We ran r²SCAN on Sc₂Pd₃Ga₂ in C2/m and found that its nearest neighbours (Ga–Ga) is 2.49 Å, its nearest neighbours (Pd–Ga) is 2.54 Å and its nearest neighbours (Sc–Pd) is 2.74 Å.

When Tl₃Sm₂HoTe₆ in C2/m is calculated with r²SCAN+rVV10, the nearest neighbours (Ho–Te) is 3.07 Å, the nearest neighbours (Sm–Te) is 3.13 Å and the nearest neighbours (Tl–Te) is 3.42 Å.